First-principles data

cubic barium hexafluoropalladate (space group Fm-3m, cubic) | DFT-PBEsol | calculated smallest valence-to-conduction band gap at the same k-point 2.090 eV